Q: What does SCC-DFTB+LJ (tight binding) give for the (111) face of cubic diamond (carbon) (16.4 Å slab, dangling bonds saturated with H)?
A: The theoretical band gap is 7.05 eV.
In the lab, bulk C (diamond, Fd-3m) shows a band gap of 5.3 eV (300 K).